Computed values

PET-MAD-S 1.6 (machine-learned potential) run on SnSi4CGe4 (R3m) finished: bulk modulus B_0 = 81 GPa